{"formula": "anation of [Ga(H2O)6]³⁺ by CHN4⁻ in aqueous medium to yield [Ga(CHN4)(H2O)5]²⁺ and H2O", "case": "ligand, in any protonation state: tetrazolate", "xc": "r2SCAN-D4/SMD//B3LYP-D4 with 12 explicit outer waters", "remark": "the same calculation in ωB97M-V/SMD missed its lab check; the method's mean absolute error on like measurements is 1.9 log units", "log10 of the binding constant at 25 °C": 3.4}
{"formula": "ligand substitution [Zn(H2O)6]²⁺ + C8H4O4²⁻ ⇄ [Zn(C8H4O4)(H2O)5]⁰ + H2O in aqueous medium", "case": "ligand, in any protonation state: phthalate", "xc": "LC-ωPBE-D3(BJ)/SMD//B3LYP-D4 with no outer waters", "remark": "the same calculation in ωB97M-V/SMD missed its lab check; the method's mean absolute error on like measurements is 8.8 log units", "log10 of the binding constant at 25 °C": 10.5}
{"formula": "anation of [Al(H2O)6]³⁺ by H2PO2⁻ in aqueous medium to yield [Al(H2PO2)(H2O)5]²⁺ and H2O", "case": "ligand, in any protonation state: hypophosphite", "xc": "ωB97M-V/SMD//B3LYP-D4 with no outer waters", "remark": "this method missed its lab check; the method's mean absolute error on like measurements is 8.1 log units", "log10 of the binding constant at 25 °C": 13.4, "standard Gibbs energy of reaction at 25 °C [kJ/mol]": -76.7}
{"formula": "ligand-exchange equilibrium [In(H2O)6]³⁺ + C7H4O3²⁻ ⇄ [In(C7H5O3)(OH)(H2O)4]⁺ + H2O in aqueous medium", "case": "ligand, in any protonation state: salicylate", "xc": "ωB97M-V/SMD//B3LYP-D4 with no outer waters", "remark": "this method missed its lab check; the method's mean absolute error on like measurements is 8.1 log units", "log10 of the binding constant at 25 °C": 29.7, "standard Gibbs energy of reaction at 25 °C [kJ/mol]": -169.7}
{"formula": "ligand substitution [Bi(H2O)8]³⁺ + C2H3O2⁻ → [Bi(C2H3O2)(H2O)6]²⁺ + 2 H2O in water", "case": "ligand, in any protonation state: acetate", "xc": "r2SCAN-D4/SMD//B3LYP-D4 with no outer waters", "remark": "the same calculation in ωB97M-V/SMD missed its lab check; the method's mean absolute error on like measurements is 8.8 log units", "log10 of the binding constant at 25 °C": 12.6}
{"formula": "solution-phase equilibrium CH2N5⁻ + [Ru(CH3N5)(OH)(H2O)4]²⁺ ⇌ [Ru(CH3N5)2(OH)2(H2O)2]⁺ + H2O (solvent: water)", "case": "ligand, in any protonation state: 5-aminotetrazolate", "xc": "ωB97M-V/C-PCM//B3LYP-D4 with no outer waters", "remark": "the same calculation in ωB97M-V/SMD missed its lab check", "log10 of the binding constant at 25 °C": 20.3}
{"formula": "aqueous equilibrium [Cr(H2O)6]³⁺ + C6H5O7³⁻ ⇌ [Cr(C6H5O7)(H2O)3] + 3 H2O", "case": "ligand, in any protonation state: citrate", "xc": "ωB97M-V/SMD//B3LYP-D4 with no outer waters", "remark": "this method missed its lab check; the method's mean absolute error on like measurements is 8.1 log units", "log10 of the binding constant at 25 °C": 40.5, "standard Gibbs energy of reaction at 25 °C [kJ/mol]": -231.2}
{"formula": "the aqueous equilibrium [In(H2O)6]³⁺ + I⁻ ⇌ [InI(H2O)5]²⁺ + H2O", "xc": "PBE0-D3(BJ)/SMD//B3LYP-D4 with no outer waters", "remark": "the same calculation in ωB97M-V/SMD missed its lab check; the method's mean absolute error on like measurements is 8.8 log units", "log10 of the binding constant at 25 °C": 9.7}
{"formula": "aqueous complexation reaction [Ru(H2O)6]2+ + C3H4N2 = [Ru(C3H4N2)(H2O)5]2+ + H2O", "case": "ligand, in any protonation state: pyrazole", "xc": "ωB97M-V/SMD//B3LYP-D4 with no outer waters", "remark": "this method missed its lab check; the method's mean absolute error on like measurements is 8.1 log units", "log10 of the binding constant at 25 °C": 8.0, "standard Gibbs energy of reaction at 25 °C [kJ/mol]": -45.8}
{"formula": "aqueous complexation reaction Ru(HO2)2(H2O)4⁺ + HO2⁻ = Ru(HO2)3(H2O)3⁰ + H2O", "case": "ligand, in any protonation state: peroxide", "xc": "PBE0-D3(BJ)/SMD//B3LYP-D4 with 12 explicit outer waters", "remark": "the same calculation in ωB97M-V/SMD missed its lab check; the method's mean absolute error on like measurements is 2.2 log units", "log10 of the binding constant at 25 °C": 6.3}
{"formula": "aqueous complexation reaction [Cu(C2H8N2)(H2O)3]2+ + C2H8N2 = [Cu(C2H8N2)2(H2O)2]2+ + H2O", "case": "ligand, in any protonation state: ethylenediamine", "xc": "r2SCAN-D4/SMD//B3LYP-D4 with no outer waters", "remark": "the same calculation in ωB97M-V/SMD missed its lab check; the method's mean absolute error on like measurements is 8.8 log units", "log10 of the binding constant at 25 °C": 15.5}
{"formula": "anation of [Ce(H2O)8]³⁺ by C5H7O2⁻ in aqueous medium to yield [Ce(C5H7O2)(H2O)7]²⁺ and H2O", "case": "ligand, in any protonation state: acetylacetonate", "xc": "LC-ωPBE-D3(BJ)/SMD//B3LYP-D4 with no outer waters", "remark": "the same calculation in ωB97M-V/SMD missed its lab check; the method's mean absolute error on like measurements is 8.8 log units", "log10 of the binding constant at 25 °C": 13.6}